Calculated properties

r2SCAN+rVV10 gives ThCs₃I₇ [Cm] an electrons per atom (filled shells, Cs 5p) of 6.0, a band centre from the valence band top (filled shells, Cs 5p) of -7.82 eV, an electrons per atom (filled shells, Th 6d) of 2.2, an electrons per atom (filled shells, Th 5f) of 0.6, a band centre from the valence band top (filled shells, Th 5f) of -1.40 eV and an electrons per atom (filled shells, I 5p) of 5.5.
r2SCAN+rVV10 gives C6H5Ag2BrO5S [P21/c] an electrons per atom (filled shells, Ag 4d) of 9.9, a band centre from the valence band top (filled shells, Ag 4d) of -2.39 eV, an electrons per atom (filled shells, H 1s) of 0.5, a band centre from the valence band top (filled shells, H 1s) of -7.18 eV, an electrons per atom (filled shells, C 2p) of 2.6 and a band centre from the valence band top (filled shells, C 2p) of -5.53 eV.